Computed values

According to HSE, CsRbHfF4Br2 in P2/m (2 + 2 superlattice) (remark: doubtful: it relaxed to a cell whose proportions differ from the given one's by over 8%) has a ΔEf of -3.0 eV/atom.

At the MS-B86bl level, LaAuCuGa2 in P4/nmm (remark: doubtful: it includes the strain energy of another functional's geometry) shows a ΔEf of -0.6 eV/atom.

According to LDA, CaRu2Ni3 in P6/mmm (remark: doubtful: it includes the strain energy of another functional's geometry) has a ΔEf of 0.2 eV/atom.

At the GGA-PBEsol level, FePtMn2Ni4 in Amm2 shows a ΔEf of 0.0 eV/atom.

At the HSE level, Rb2CaMgSb2 in P-4m2 shows a ΔEf of -0.8 eV/atom.

At the r²SCAN level, CeAuSbBi in Pmm2 (remark: doubtful: it includes the strain energy of another functional's geometry) shows a ΔEf of -0.7 eV/atom.

At the HSE level, La2AgPb in Fm-3m shows a ΔEf of -0.6 eV/atom.

At the MACE-MPA-0 (machine-learned potential) level, Cr2Ir2CoNi in Pm (1 + 1 superlattice) shows a ΔEf of -0.1 eV/atom.

According to MS0, AuCu2S2 in I4/mmm has a ΔEf of 0.0 eV/atom.

According to GGA-PBEsol, WIr2Pt2 in P4/n (2/2 superlattice) has a ΔEf of -0.2 eV/atom.

At the PET-OMAD-S (machine-learned potential) level, BaPt2CuAgAu in Pma2 (2/2 superlattice) shows a ΔEf of -0.3 eV/atom.

According to r²SCAN+D3(BJ), SiGeSe2S2 in P21 (2/2 superlattice) has a ΔEf of -0.5 eV/atom.